Calculated properties

Within PBEsol, InAlSbAs (P3m1) (2 + 2 superlattice) is found to have a volume per atom of 28.6 Å3/atom.

ordered Hg₀.₅Zn₀.₅Se₀.₅S₀.₅ (P3m1, trigonal) was studied in r2SCAN, where its volume per atom equals 24.3 Å3/atom.

NbMoSSeTe2 (P3m1) (1 + 1 superlattice) was studied in r2SCAN (remark: doubtful), where its density of states within about 0.4 eV of the Fermi energy equals 0.432 states/eV per atom.

Within PBE, B4 Co1 Fe2 Mn1 (Pm, monoclinic) (SL with (m, n) = (1, 1)) is found to have a theoretical density of 6.963 g/cm³, an average distance from each atom to its closest neighbor of 1.966 angstrom, a unit cell dimension a of 4.000 angstrom, a b lattice parameter of 2.975 angstrom, a c-axis lattice parameter of 5.387 angstrom and a conventional unit-cell parameter β of 90.65 degrees.

Li2Cu2TiS4 (Cm) (2 + 2 superlattice) was studied in PBE+rVV10L, where its volume per atom equals 18.5 Å3/atom.

ordered Al₀.₅Ga₀.₅As₀.₅Sb₀.₅ (Pm, monoclinic) (SL with (m, n) = (2, 2)) was studied in LDA, where its heat of formation equals -0.22 eV per atom.

A sheet of Y2Te2Se (two layers, parallel, Te over Te) was studied in r2SCAN+D3(BJ)-ATM, where its interlayer binding energy of the bilayer equals 0.151 J m⁻².

As2 Ba1 Pd2 (C2/m, monoclinic) was studied in PBE, where its heat of formation equals -0.80 eV per atom.

A 2D sheet of Mo1 S1 Te1 (bilayer, parallel stacking, Te above a hollow site) was studied in PBE+D3(BJ)-ATM (remark: doubtful), where its valence band maximum below the vacuum level equals 5.85 eV.

Within r2SCAN+D3(BJ), CsCuS2 (Cmcm) is found to have a computed E_gap of 1.15 eV.

A sheet of WO2 (two layers, turned 180°, O over O) was studied in PBE0@PBE, where its computed lowest direct bandgap equals 3.161 eV.

A 2D sheet of tungsten(IV) telluride was studied in HSE06@PBE, where its electron affinity equals 3.18 eV.

HfZrS2Te2 (Pm) was studied in LDA, where its volume per atom equals 24.2 Å3/atom.

Mg2Zn2S3Se (Cm) (2 + 2 superlattice) was studied in r2SCAN, where its mean nearest-neighbour (NN) distance of zinc for a coordination number of 4 equals 2.389 angstrom and its mean nearest-neighbour (NN) distance of magnesium for a coordination number of 4 equals 2.456 angstrom.

Within LDA, a sheet of Sb2Se2Te (two layers, turned 180°, Se over Te) is found to have an electron affinity of 4.85 eV.

WSiGe (Cmme) (2 + 2 superlattice) was studied in LDA, where its density of states within about 0.4 eV of the Fermi energy equals 0.190 states/eV per atom, its G_VRH equals 178.3 GPa, its VRH-averaged elastic modulus E equals 420.5 GPa, its Hill-averaged Poisson ratio equals 0.179, its polycrystalline longitudinal sound velocity equals 6.341 km/s and its transverse elastic wave velocity in the polycrystal equals 3.964 km/s.

A 2D sheet of Mo1 Se1 Te1 (parallel bilayer, Se-on-Te stacking) was studied in HSE06, where its computed lowest direct bandgap equals 1.311 eV.

B2 CuPd (Pm3̄m, cubic) (SL with (m, n) = (1, 1)) was studied in RPBE, where its free-carrier plasma energy averaged over all directions equals 5.716 eV and its direction-averaged resistivity scaling figure of merit (ρ0λ) equals 9.624 10⁻¹⁶ Ω m².

BaSrTi2O6 (P4/mmm) (1 + 1 superlattice) was studied in r2SCAN, where its volume per atom equals 12.3 Å3/atom.

Within GFN1-xTB (tight binding), ordered In₀.₂₅Al₀.₇₅As₀.₅P₀.₅ (Pmm2, orthorhombic) (SL with (m, n) = (2, 2)) is found to have a volume per atom of 22.6 Å3/atom.

Within MACE-MPA-0 (machine-learned potential), GdScO3 (P3m1) (3 + 3 superlattice) is found to have a heat of formation of -3.53 eV per atom.

Within PBE, C1 N1 Ta2 (P6̄m2, hexagonal) (SL with (m, n) = (2, 2)) is found to have a density of states within about 0.4 eV of the Fermi energy of 0.499 states/eV per atom.

A 2D sheet of tungsten(IV) sulfide (parallel bilayer, S-on-S stacking) was studied in r2SCAN+rVV10, where its interlayer binding energy of the bilayer equals 0.221 J m⁻².

Within PBE, ordered Sc₀.₅Al₀.₅BN₂ (P3m1, trigonal) (SL with (m, n) = (3, 3)) is found to have a computed E_gap of 1.38 eV.